Simulation summary

the reaction CH2C(CH2)CH2O* + O* → CH2C(CH2)CHO* + OH* on the Ru(10-11) surface was studied in optB88-vdW//rev-vdW-DF2 (remark: the same calculation in rev-vdW-DF2 missed its lab check), where its E_act vs. separately adsorbed reactants equals 1.57 eV.